Simulation summary

r2SCAN meta-GGA gives TiIrPdZn in I-4m2, No. 119 a ρλ product along the least favorable axis of 58.6 ×10⁻¹⁶ Ω m².
r2SCAN meta-GGA predicts that ordered Hf1.5Ti0.5Sb in Immm, No. 71 has a ρλ product along the least favorable axis of 34.5 ×10⁻¹⁶ Ω m².
r2SCAN meta-GGA gives Sc3Hf in Pmm2, No. 25 a ρλ product along the least favorable axis of 39.7 ×10⁻¹⁶ Ω m².
r2SCAN meta-GGA predicts that TbCd2 in P6/mmm has a ρλ product along the least favorable axis of 16.2 ×10⁻¹⁶ Ω m² and a spin polarization P of the electric current of 6 %.
r2SCAN+rVV10 predicts that Sr3ScHf2As6 in C2/m, No. 12 has a ρλ product along the least favorable axis of 70.4 ×10⁻¹⁶ Ω m².
r2SCAN meta-GGA predicts that Cu2Au2Zn3 in R-3m has a ρλ product along the least favorable axis of 9.29 ×10⁻¹⁶ Ω m².
r2SCAN meta-GGA predicts that La3Cu2AgIn3 in P-62m, No. 189 has a ρλ product along the least favorable axis of 35.9 ×10⁻¹⁶ Ω m².
r2SCAN meta-GGA gives YbRu2Si2 in I4/mmm, No. 139 a ρλ product along the least favorable axis of 22.4 ×10⁻¹⁶ Ω m².
r2SCAN+U gives EuPuF6 in R-3m, No. 166 a ρλ product along the least favorable axis of 94.7 ×10⁻¹⁶ Ω m² and a spin polarization P of the electric current of 100 %.
r2SCAN meta-GGA predicts that ordered Sc2Te0.5Se0.5 in P21/m, No. 11 has a ρλ product along the least favorable axis of 37.6 ×10⁻¹⁶ Ω m² and a spin polarization P of the electric current of 28 %.
r2SCAN meta-GGA predicts that Y3Mg3AuZn2 in P-62m, No. 189 has a ρλ product along the least favorable axis of 25.9 ×10⁻¹⁶ Ω m².
r2SCAN meta-GGA predicts that FeCo4 in I4/mmm, No. 139 has a ρλ product along the least favorable axis of 8.43 ×10⁻¹⁶ Ω m² and a spin polarization P of the electric current of 62 %.
r2SCAN meta-GGA gives Zr3PdN in Cmcm, No. 63 a ρλ product along the least favorable axis of 24.1 ×10⁻¹⁶ Ω m².
r2SCAN meta-GGA gives Sr4Au2O in I4/mmm, No. 139 a ρλ product along the least favorable axis of 58.8 ×10⁻¹⁶ Ω m².
r2SCAN meta-GGA predicts that Rh2SnSb in Pmc21, No. 26 has a ρλ product along the least favorable axis of 55.1 ×10⁻¹⁶ Ω m².
r2SCAN meta-GGA predicts that Fe6CoAl in P4/mmm, No. 123 has a ρλ product along the least favorable axis of 12.4 ×10⁻¹⁶ Ω m² and a spin polarization P of the electric current of 84 %.
r2SCAN meta-GGA gives La4NSeS2 in P2/m a ρλ product along the least favorable axis of 30.4 ×10⁻¹⁶ Ω m².
r2SCAN meta-GGA predicts that YFeAl5 in P4/mmm has a ρλ product along the least favorable axis of 31.5 ×10⁻¹⁶ Ω m².
r2SCAN meta-GGA gives NiRh2Ir in P4mm, No. 99 a ρλ product along the least favorable axis of 5.65 ×10⁻¹⁶ Ω m² and a spin polarization P of the electric current of -13 %.
r2SCAN meta-GGA gives RhPdGe2 in Pmc21, No. 26 a ρλ product along the least favorable axis of 39.7 ×10⁻¹⁶ Ω m².
r2SCAN meta-GGA gives Mg2AgGe in P4/mmm, No. 123 a ρλ product along the least favorable axis of 13.5 ×10⁻¹⁶ Ω m².
r2SCAN meta-GGA predicts that Zr2Fe3Ni in P63/mmc has a ρλ product along the least favorable axis of 47.1 ×10⁻¹⁶ Ω m².
r2SCAN meta-GGA gives ScIn2Ga in P4/mmm a ρλ product along the least favorable axis of 13.2 ×10⁻¹⁶ Ω m².
r2SCAN meta-GGA predicts that Sr4Mg3Al5 in P63/mmc, No. 194 has a ρλ product along the least favorable axis of 44.8 ×10⁻¹⁶ Ω m².